At the r2SCAN level, a neutral F interstitial in Ac2ZnMnO6 (C2/m) (30-atom cell) shows a total spin moment ms of the cell of 8 μ_B and a max. atomic spin moment ms of 2.604 μ_B. According to MACE-MPA-0 (machine-learned potential), Ag replacing Nb (site 1 of 2) in Nb1 Rh1 (Pmma) (1/12 substitution) has a ΔE_sub of 0.96 eV. According to HSE06, Au5 Ge1 Zn4(101) (P4/mmm) (6.3 Å thin film) has a computed bandgap energy of 0.00 eV. At the r2SCAN level, CdHgMg4S4Se2 (Pm) shows a theoretical density of 3.897 g/cm^3, a mean nearest-neighbour distance of 2.499 angstrom, a lattice parameter along the a axis of 7.138 angstrom, a lattice constant b of 4.126 angstrom, a c-axis lattice parameter of 10.35 angstrom and a conventional unit cell angle β of 103.3 °. According to optB88-vdW, As1 Sr1(11-20) (P-6m2) (9.6 Å thin film) has a WF of 2.72 eV. At the HSE06+D3(BJ) level, a nanosheet of Bi4 Hf3 Ti1 (Pmmn) (1 monolayer) shows a WF of 4.46 eV. At the PBEsol level, In1 Sn2 Y2 (P4/mbm) shows a N(E) within ~0.4 eV of EF of 0.485 states/eV per atom. According to TM, Ag1 K1 Se1(100) (P4/nmm) (8.9 Å thin film) (remark: doubtful: it includes the strain energy of another functional's geometry) has a surface formation energy of 0.45 J/m². According to r2SCAN, Sc2RhPd (P4/mmm) has a N(E) within ~0.2 eV of EF of 0.504 states/eV per atom and an average band velocity magnitude at EF of 5.724 10⁵ m/s. At the HSE06 level, the (110) surface of Mg3BN3 (P4/mmm) (8.7 Å film) shows a computed min. direct gap of 2.020 eV. According to PBEsol, Au1 Cs1 Se2 Zn1 (Cmme) has a bulk modulus B0 of 23 GPa. At the r2SCAN level, Fe1 Ni2 O4 (Fd-3m) shows an average volume per atom of 9.6 Å^3/atom.